First-principles data

[WC] Al2Ni2RuCuTi2 (P4mm), 2 + 2 superlattice: electronic density of states near the Fermi level (within about 0.4 eV) = 0.595 states/eV per atom, DOS spin polarization near EF = 2.08 %, maximum spin magnetic moment on a single atom = 0.151 Bohr magnetons